Computed values

Formula	Case	Theory	Remark	Result
amorphous In-Zn oxide (In:Zn = 1:2)	In atom (neighbours O at 2.13, 2.13, 2.14, 2.23, 2.24 and 2.35 Å; nearest metal Zn at 2.98 Å; 3.66 Å from the defect) at interstitial H (charge 0; as H on metal; nearest metals Zn at 1.7 Å, Zn at 1.8 Å, In at 2.8 Å, Zn at 2.9 Å and Zn at 3.3 Å)	HSE06 on r2SCAN geometries	a learned potential made the glass; the structure isn't a minimum in HSE06; this form is never the stable one in HSE06	s-projected atomic spin population (PAW sphere) -0.003 electrons; atomic p spin population (PAW sphere) -0.002 electrons; d contribution to the atomic spin moment inside the PAW sphere 0.001 electrons
bare C54-TiSi2(001)	reaction MoCp2H2 → MoH(C5H5)2* + H* (MoCp2H2 = bis(cyclopentadienyl)dihydridomolybdenum), 1.57 nm² cell, gas at 10 Pa	transition-state theory on rev-vdW-DF2//r2SCAN+rVV10	this method missed its lab check on sticking probabilities; a higher saddle may lie on the way; a structure isn't fully relaxed; the slab has a lower form	lg(k$_{rev}$/s⁻¹), T = 250 °C 9.6
SiO2 on the polar faces of GaN	Ga atom (bonded to 3 N at 1.87 to 1.88 Å; 2.4 Å from the defect's centre; 5.7 Å into the GaN from the interface at the Ga face (0001) of GaN) (the lower in binding energy of 2 such) at an N vacancy (charge +3; 5.9 Å into the GaN from the interface at the N face (000-1) of GaN) in a stack	r2SCAN ΔSCF on HSE06 geometries	atoms' shifts narrowly missed their lab check; one small model of the interface; not converged with the cell's size	ΔE$_{B}$(Ga 2p) with respect to the mean E$_{B}$ inside the GaN without the defect 1.69 eV
gaseous CuF2	name: copper difluoride	PBE0-D3(BJ)//ωB97X-D3(BJ)	not checked against measurements	electron affinity (vertical) 3.14 eV; adiabatic electron affinity 3.20 eV; anion vertical electron detachment energy (VEDE) 3.42 eV
β-Si3N4(0001) with 6.0 F and 6.0 NH per nm², after replacing 1.3 N per nm² by 3 F each	1.50 nm² cell	r2SCAN+rVV10	a rebuilt layer, which a real surface needn't reach; from a provisional projection	initial-state average ICOHP of the back bonds to N left unbroken, for surface Si that gains 1 added F neighbours -8.29 eV; final-state average ICOHP of the unbroken back bonds to N of surface Si atoms having 1 added F neighbours -8.52 eV
diamond cubic Si	substitutional B impurity paired with a Si vacancy, in its lowest form at each charge	HSE06	it may have changed its form	thermodynamic transition level (+1/0) relative to the valence band maximum, uniaxial stress along [110] giving -1% strain, energetically preferred orientation 0.082 eV
C$_{2}$H$_{6}$/Si$_{0.5}$Ge$_{0.5}$(100) adsorption system, clean p(2×2) substrate with buckled dimers	coverage 0.82 per nm², intact	rev-vdW-DF2//r2SCAN+rVV10	the same calculation in r2SCAN+rVV10 missed its lab check; one random arrangement of the alloy	binding energy to the surface (negative if bound) -0.26 eV
gas-phase reaction Al(C2H5)2(dmap) → Al(CH3N(CH2)CH2CH(CH3)O)(C2H5) + C2H6	dmap: 1-dimethylamino-2-propoxide	ωB97M(2)//PBE0-D3(BJ)	not checked against measurements	enthalpy of reaction at 298 K 94.7 kJ mol⁻¹